When an OsO2/c-BN(001) Schottky junction is calculated with r2SCAN with HSE06 band edges (remark: this method failed its lab check), the barrier height ΦBn is 3.13 eV and the barrier height ΦBp is 2.65 eV. When Fm-3m HfO2(111) on monolayer MoTe2 is calculated with r2SCAN+rVV10 (remark: it rests on a soft mode; an idealized interface; this method failed its lab check), the inverse interface capacitance with both electronic and lattice screening is 4.9 m²/F and the static EOT adder with relaxed ions is 1.7 Å. When a LaxBi1−xInO3 (x = 0.5)/SrSnO3 heterostructure, coherently strained to (001)-oriented NdScO3 is calculated with a dielectric-dependent hybrid+SOC (remark: this method failed a lab check: barrier for electrons), the conduction-band offset (second layer minus the first layer) is -0.995 eV. When I-42d CdSnAs2(101) on P-4m2 InGaSb2(100) [zincblende (110)] is calculated with r2SCAN+rVV10 with HSE06 band edges, the valence-band offset (film minus the substrate) is -0.57 eV and the conduction-band offset (film minus the substrate) is -0.49 eV. We ran r2SCAN+rVV10 on In(101) deposited on baddeleyite-structured ZrO2(111) (remark: this method failed a lab check: a work of adhesion's change between two substrates) and found that its work of interfacial separation per unit area is 0.55 J m-2, its adhesion work (no more than twice the surface energy of the metal) is 0.55 J m-2 and its Young contact angle θY is 86 degrees. We ran r2SCAN+rVV10 on CuGaS2(110) grown on BaS(100) and found that its interface separation energy is 0.56 J m-2, its d_min (film–substrate) is 2.29 Å and its interface dipole (ID) is 1.98 eV. When the amorphous Al2O3–Co3Ga interface is calculated with r2SCAN with HSE06 band edges (remark: a learned potential made the glass; doubtful), the barrier height ΦBp is 4.089 eV. When Se in place of Si at the interface of TiSi(001) on Si(111) (1.95×10¹⁴ per cm²) is calculated with DFT-r2SCAN (remark: a lone dopant may differ; an idealized interface; this method failed its lab check), the electron barrier height is 0.11 eV and the valence-band Schottky barrier is 0.66 eV.